## monoclinic In2HgSe4 (Pc)
r²SCAN+rVV10 results
hole mass in the heaviest direction: 1.42 mₑ
holes' distance to the next band at their edge: 0.04 eV
electrons' least distance to the next band, among the states near their edge: 0.84 eV
holes' least distance to the next band, among the states near their edge: 0.00 eV
distance from the electrons' edge to the other spin's: 0.00 eV
distance from the holes' edge to the other spin's: 0.00 eV

## PbGaO(BO3) (Pnma)
r2SCAN meta-GGA results
hole mass in the heaviest direction: 4.40 mₑ
holes' distance to the next band at their edge: 0.45 eV
electrons' least distance to the next band, among the states near their edge: 0.20 eV
holes' least distance to the next band, among the states near their edge: 0.25 eV
distance from the electrons' edge to the other spin's: 0.00 eV
distance from the holes' edge to the other spin's: 0.00 eV

## monoclinic TlSbAs4S2 (Pc)
r²SCAN+rVV10 results
hole mass in the heaviest direction: 2.29 mₑ
holes' distance to the next band at their edge: 0.29 eV
electrons' least distance to the next band, among the states near their edge: 0.07 eV
holes' least distance to the next band, among the states near their edge: 0.00 eV
mean hole mass within the layers: 0.96 mₑ

## orthorhombic SnSrAg2S4 (I222)
r2SCAN meta-GGA results
hole mass in the heaviest direction: 1.033 mₑ
holes' distance to the next band at their edge: 2.05 eV